r2SCAN+U run on NaWO3 (Pm-3m) finished: 400–700 nm absorption cross section per volume of a sphere in water in the small-particle limit = 43 μm²/μm³, 700–1350 nm absorption cross section per volume of a sphere in water in the small-particle limit = 12 μm²/μm³
DFT (r2SCAN) run on Zr2Mn3Ge (C2/m) finished: bare plasma frequency ω_pl = 3.22 eV, r.m.s. Fermi speed = 2.95 ×10⁵ m/s, product of resistivity and mean free path = 15.4 ×10⁻¹⁶ Ω m², smallest intraband plasma frequency = 2.99 eV, maximum Drude plasma frequency = 3.61 eV, ρλ product along the best axis = 13.4 ×10⁻¹⁶ Ω m²